Al3AsInN3 in P3m1 by DFT (PBE) -> density of states within about 0.2 eV of the Fermi level 0.113 states/eV per atom
SSb6Se2Te6, 2D slab by DFT (PBEsol) (remark: doubtful) -> electron affinity 4.2 eV